Simulation summary

According to DFT-PBE, rhombohedral ordered InAl$_{0.5}$Ga$_{0.5}$O$_{3}$ (space group R3, rhombohedral) has a cell parameter a of 5.257 Å and a c lattice constant of 13.78 Å.